Computed values

We ran DD-r2SCAN + one-dimensional multiphonon theory with HSE06 coupling on an oxygen interstitial (O_i) in HZO (Pc) (spin state with total moment 0 μB for defect charge +2 and 1 μB for defect charge +1, metastable form of the defect at charge +1) (remark: one charge is never the lowest (negative U); the carrier changes its orbital on the way; the host also self-traps holes; such values missed their lab check badly, and real capture can be far faster) and found that its direct nonradiative multiphonon hole capture cross section at T = 300 K, initial charge state +1 is 1.9e-18 cm².
When Zn2SnO4 (P4122) with Sb on 12.5% of the Sn sites (1.5×10²¹ cm⁻³) (periodic array of neutral dopants, at the undoped r2SCAN lattice, no spin-orbit coupling) is calculated with DFT (r2SCAN) (remark: not checked against measurements), the change in energy with doping of the lowest level arising from valence band edge splitting is -0.180 eV, the spectral weight of the lowest VBM-derived level is 19 %, the valence band edge shift due to doping (second split component from the bottom) is -0.045 eV, the spectral weight carried by the second-lowest component of the split valence band maximum is 46 %, the change on doping of the energy of the third-lowest level split off the valence band edge is 0.006 eV and the spectral weight of the third-lowest level into which the valence band edge splits is 31 %.